Computed values

According to r2SCAN+rVV10, the (101) surface of Ag2MgGeS4 in I-4 has a surface energy γ of 0.59 J m-2.
At the r2SCAN level, Cs2CdZnSc2Se3S3 in Amm2 shows a bulk modulus of 31 GPa.
At the r2SCAN level, LuSc3O6 in R3 shows a net magnetic moment μ of 0.00 μ_B/atom.
According to r2SCAN, the (001) surface of Y3Ni8Ge8 in C2/m (no spin) has a work function of 4.69 eV.
At the r2SCAN level, tetragonal Cs₂UO₄ (cesium uranate) in I4/mmm shows a net magnetic moment μ of 0.00 μ_B/atom.
At the HSE06 level, BaCu4Se2S in Cmcm shows a calculated energy gap of 0.83 eV.
At the HSE06 level, triclinic Li₂SrMo₆Se₆S₂ in P1 shows a calculated energy gap of 1.93 eV.
According to HSE06, monoclinic SrGa₄O₇ in C2/c has a calculated minimum direct band gap of 4.36 eV.
At the r2SCAN+rVV10 level, monoclinic TlRhO₂(OH)₂ in P2₁ shows a shear modulus G of 58 GPa and a Young's modulus (Y) of 154 GPa.
According to LDA, monoclinic Mg₅Ag₉ in Cm has an average volume per atom of 16.6 Å^3/atom.
According to r2SCAN, rhombohedral LaMoN₃ in R3c has a shear modulus G of 49 GPa and a Young's modulus (Y) of 132 GPa.
At the r2SCAN+rVV10 level, the (102) face of tetragonal Be₂SiC₂ in P4₂/nmc shows a VBM depth below vacuum of 3.76 eV.